DFT results

We ran r2SCAN ΔSCF on a Zn atom (neighbours O at 1.85, 1.90, 2.06 and 2.10 Å; nearest metal Zn at 2.93 Å) in underdense amorphous InGaZnO$_{4}$ of density 5.24 g/cm³ (defect-free, melt-quenched sample 4) (remark: not checked against measurements; a learned potential made the glass) and found that its core-level Zn 2p binding-energy shift (relative to its element's mean in the defect-free film) is -0.03 eV.